Computed values

- monoclinic Ni2PtGeSi2 in No. 6: vdW-DF-cx D(E) averaged from about 0.4 eV below to about 0.4 eV above EF 0.294 states/eV per atom
- rhombohedral PtCo3Rh in No. 160, +1.6% biaxial strain in the (0001) plane: MACE-MPA-0 (machine-learned potential) mean atomic volume 13.2 Å^3/atom
- LaSb2As3 in P-6m2: PET-OMAD-S (machine-learned potential) mean atomic volume 25.8 Å^3/atom
- monoclinic ordered AlP0.5As0.25Sb0.25 in No. 6: PET-OMat-S+D3(BJ) (machine-learned potential) mean atomic volume 22.9 Å^3/atom
- Ga3Al3N4P2 in Cm, -2.4% biaxial strain in the (001) plane: DFT-PBEsol mean atomic volume 13.1 Å^3/atom
- HfSiC2 in P3m1, +1.5% shear strain between [1-100] and [0001]: HSE06@PBE calculated direct gap Eg,dir 1.986 eV
- MgSn3O4 in P4mm: DFT (LDA) conduction-band effective mass 0.50 m_0
- hexagonal ZnSe in No. 186, on the lattice of ZnS: DFT-PBE GH 22.36 GPa, E_Hill 62.76 GPa, elastic stiffness constant C11 138.3 GPa, elastic stiffness constant C12 99.05 GPa, elastic stiffness constant C13 83.20 GPa [experiment: unstrained ZnSe (F-43m): shear modulus = 29.1 GPa, Young's modulus = 67 GPa (polycrystal, standard CVD)]
- InGaAl2O6 in R3: DFT-PBE mean atomic volume 10.1 Å^3/atom
- tetragonal Nb2CaO6 in No. 136, -3.6% biaxial strain in the (001) plane, other dimensions held: PW91 conduction-band effective mass 1.16 m_0
- half-Heusler AgMgSb, +1.2% biaxial strain in the (001) plane: DFT-PBEsol lowest zone-centre optic mode frequency (negative when imaginary) 133.8 cm-1
- trigonal V5Ta2TiC4 in No. 156: SevenNet-l3i5 (machine-learned potential) elastic stiffness constant C44 71.46 GPa, Hill-averaged Poisson ratio 0.329, polycrystalline longitudinal elastic wave velocity vl 6.095 km/s, S-wave velocity of the polycrystalline material 3.077 km/s, Debye temperature from elastic constants 447.6 K
- trigonal Ga2Al3YN6 in No. 156, -1.2% biaxial strain in the (0001) plane: PET-OMat-S (machine-learned potential) total energy per atom referenced to zero strain 4.667 meV/atom, mean biaxial stress (tension positive) -6.346 GPa
- cubic TiSnPb2S6 in No. 225: rVV10 crystal density 5.405 g cm⁻³, average distance from each atom to its closest neighbor 2.626 Å, unit cell dimension a 9.831 Å, minimum Pb–neighbor distance d_min 3.476 Å
- LuNbC2 in R-3m, on the lattice of ScNbC2: LDA (VWN) electronic DOS g(EF) 0.155 states/eV per atom, Fermi-surface average of vF 5.511 10⁵ m/s
- tetragonal Ni2LaB2C in No. 139: DFT-PBE D(E) averaged from about 0.2 eV below to about 0.2 eV above EF 0.383 states/eV per atom
- orthorhombic Ni4Pt2FeMn in No. 47: DFT (LDA) unit cell dimension a 3.587 Å, lattice parameter b 3.611 Å, lattice parameter c 7.223 Å, crystal density 13.06 g cm⁻³, average distance from each atom to its closest neighbor 2.532 Å
- cubic V4InAuSe8 in No. 216: DFT-PBEsol crystal density 6.311 g cm⁻³, average distance from each atom to its closest neighbor 2.515 Å, unit cell dimension a 10.65 Å, average distance from the V site to its 6 nearest neighbors 2.544 Å
- trigonal Bi2Pt in No. 157, -1.5% biaxial strain in the (0001) plane: DFT (LDA) (remark: doubtful) total energy per atom referenced to zero strain 4.447 meV/atom
- RuNiSi in F-43m: rSCAN mean atomic volume 13.7 Å^3/atom
- cubic TaZrCaKO6 in No. 216, at 6 GPa: DFT-r2SCAN unit cell dimension a 8.037 Å, crystal density 5.723 g cm⁻³, average distance from each atom to its closest neighbor 2.149 Å, shortest Ca–X distance (X in the first shell) 2.842 Å, distance from calcium to the furthest atom in its first coordination sphere 2.842 Å, volumetric change -2.990 %
- trigonal Pt3ZrS4Se4 in No. 156: PBE+D3(BJ) calculated band gap 0.00 eV
- CsCl-type AlSc: rev-vdW-DF2 Hill-averaged Poisson ratio 0.280
- monoclinic NbV2TiO8 in No. 12, +2.4% biaxial strain in the (010) plane: DFT-PBEsol net magnetic moment μ 0.25 Bohr magnetons per atom